At the DFT (PBEsol) level, Pd<sub>6</sub>NiAl<sub>2</sub> [Fmmm] shows a mean atomic volume of 13.8 Å^3/atom.

At the PBEsol+DMFT level, WIrCo<sub>2</sub> [Cmcm] (biaxial ε<sub>∥</sub> = +1.6%, (010) plane) shows a largest long-lived d-shell local moment in the paramagnetic state of 0.275 μ_B, a max. d-shell μ<sub>inst</sub> of 1.477 μ_B and a QP mass enhancement of 1.469.

According to DFT (PBEsol), NbMoPt6 [P4/mmm] (-0.5% biaxial strain in the (001) plane) has a unit cell dimension a of 3.920 Å, a c lattice constant of 7.913 Å, a density of 18.57 g cm⁻³, an average nearest-neighbour interatomic distance of 2.772 Å, a smallest first-neighbour distance of niobium of 2.772 Å and a maximum first-shell Nb–neighbour separation r<sub>max</sub> of 2.782 Å.

According to r2SCAN meta-GGA, HfCrNi<sub>6</sub> [Pmm2] (in the TaCrNi<sub>6</sub> lattice) has a density of states within about 0.4 eV of the Fermi energy of 0.985 states/eV per atom and a largest atomic spin magnetic moment of 2.562 μ_B.